Computed values

According to r2SCAN meta-GGA, the (101) surface plane of UPd2Ge2 (space group No. 139) (half a layer of U termination above Pd) has a work function of 3.5 eV.
At the r2SCAN meta-GGA level, the (001) surface plane of Sc3SeS2 (space group No. 71) (half a layer of ScSe termination above S) shows a work function of 2.9 eV.
At the r2SCAN meta-GGA level, the (11-20) surface plane of CaPdPb (space group No. 189) (2 Pd (out of 3 Pd) termination above Ca) shows a work function of 3.6 eV.
At the r2SCAN meta-GGA level, the (100) surface plane of V3Ir2Pt (space group No. 123) (Ir2Pt termination above 3 V) shows a work function of 4.5 eV.
At the r2SCAN meta-GGA level, the (10-10) surface plane of FeCo3Ga2 (space group No. 164) (FeCo2Ga termination above FeCo2Ga) shows a work function of 4.4 eV.
At the r2SCAN meta-GGA level, the (110) surface plane of V3As2 (space group No. 83) (2 As termination above 2 V) shows a work function of 4.4 eV.
According to r2SCAN meta-GGA, the (110) surface plane of Mn8N (space group No. 139) (Mn termination above 2 Mn) has a work function of 4.3 eV.
At the r2SCAN meta-GGA level, the (110) surface plane of W2MnB2 (space group No. 127) (half a layer of B termination above W2B2) shows a work function of 4.9 eV.